Simulation summary

Q: What does HISS give for TiVO$_{4}$ (Pmma)?
A: The largest single-site spin moment (m$_{max}$) is 0.867 Bohr magnetons.

Q: What does HSE06 give for O substituting for N (site 2 of 8) in HfW3Mo4N8 (Pm) (1 in 16)?
A: The density of states within about 0.4 eV of the Fermi energy is 0.255 states/eV per atom.

Task: estimate the r2SCAN result for the (311) surface of PtAg3 (Pm-3m) (7.3 Å film).
Answer: work function φ 4.58 eV

Task: estimate the HSE06 result for Al2BP2As (P3m1).
Answer: calculated largest energy gap near the Fermi level 1.977 eV and calculated ε(lowest unoccupied) − ε(highest occupied) 1.977 eV

Task: estimate the HSE06 result for Mo$_{4}$C$_{3}$(11$\bar{2}$0) surface (R3m) (film thickness 7.5 Å).
Answer: density of states within about 0.2 eV of the Fermi energy 0.359 states/eV per atom

Q: What does r2SCAN give for ordered Al$_{0.5}$Ga$_{0.5}$P$_{0.25}$Sb$_{0.75}$ (Amm2)?
A: The average volume per atom is 26.9 Å^3/atom.

Task: estimate the r2SCAN result for Y$_{5}$Ir$_{4}$Pd (P4/mmm).
Answer: lattice parameter a 3.387 Å and c lattice constant 17.64 Å

As measured, bulk CdAs2 (tetragonal, I4122) has a band gap of 1.0 eV.
Q: What does r2SCAN+D3(BJ) give for CdAs$_{2}$(001) surface (P4$_{1}$2$_{1}$2) (film thickness 5.1 Å)?
A: The calculated electronic band gap is 1.47 eV.

Task: estimate the SevenNet-0 (machine-learned potential) result for Cs2PdTeO6 (P-3m1).
Answer: ΔE$_{f}$ -1.12 eV per atom

Task: estimate the HSE06 result for Sc5Si2Te2 (Cmce).
Answer: calculated electronic band gap 0.00 eV

Task: estimate the DD-r2SCANH result for ordered In$_{0.5}$GaAl$_{0.5}$O$_{3}$ (R$\bar{3}$).
Answer: calculated largest energy gap near the Fermi level 5.745 eV and calculated ε(lowest unoccupied) − ε(highest occupied) 5.745 eV

Q: What does HSE06 give for the (100) surface of V2Ni3 (Cmcm) (19.0 Å film)?
A: The total magnetic moment per atom is 0.82 μB per atom.

Q: What does HISS give for a (100) film of YNi2Zn4 (about 10 Å thick (on the ordered crystal's own axes), with Mg for the outermost Zn)?
A: The calculated electronic band gap is 0.00 eV.

Task: estimate the HISS result for the (100) surface of CaAu2Zn5 (Immm) (9.5 Å film).
Answer: calculated electronic band gap 0.00 eV

Q: What does HSE06 give for BaOsFeO$_{6}$(11$\bar{2}$0) surface (P312) (film thickness 7.6 Å)?
A: The total magnetic moment per atom is 0.52 μB per atom.

Q: What does PBEsol give for BaTiBi$_{3}$ (P6$_{3}$/mmc)?
A: The density of states within about 0.4 eV of the Fermi energy is 0.649 states/eV per atom.